formula; space group; theory; result
monoclinic Ba5MnN5; C2/m, no. 12; r²SCAN; "electron mass (along [101]) 4.2 m_e; electron mass (along b) 5.5 m_e; electron mass (at 6° from [10−1]) 6.5 m_e"
layered LiCoO2; R-3m, no. 166; r²SCAN+U; "electron mass (in the ab plane) 1.6 m_e; electron mass (along c) 2.7 m_e"
orthorhombic Ho2Te3; Fddd, no. 70; r²SCAN+rVV10; "electron mass (along a) 0.31 m_e; electron mass (along c) 0.31 m_e; electron mass (along b) 0.34 m_e"
triclinic C22H24N4O4Zn; P-1, no. 2; r²SCAN+rVV10; electron mass (along a) 1.8 m_e
tetragonal Na2PrDyO4; I-4m2, no. 119; r²SCAN; "electron mass (in the ab plane) 0.46 m_e; electron mass (along c) 0.34 m_e"
monoclinic Cu2SiTe3; Cc, no. 9; r²SCAN+rVV10; "electron mass (at 2° from [101]) 0.22 m_e; electron mass (at 2° from [10−1]) 0.40 m_e; electron mass (along b) 0.56 m_e"
AuAlS2; C2/c; r²SCAN; "electron mass (at 26° from c) 0.16 m_e; electron mass (along b) 0.37 m_e; electron mass (at 19° from [101]) 0.78 m_e"
Fr4HgBi2; R-3m; r²SCAN+rVV10; "electron mass (in the ab plane) 0.21 m_e; electron mass (along c) 0.22 m_e"